First-principles data

DFT (PBEsol) predicts that a (10-10) film of La (about 10 Å thick, with Y for the outermost La) has a density of states within about 0.2 eV of the Fermi energy of 2.022 states/eV per atom. DFT (LDA) gives the (110) surface of Mn-Co-Ni compound MnCo₂Ni in Pmm2 (film thickness 8.2 Å) a density of states within about 0.2 eV of the Fermi energy of 1.567 states/eV per atom, an electron spin polarization in an energy window around EF of -17.57 % and a largest on-site spin moment of 3.448 Bohr magnetons.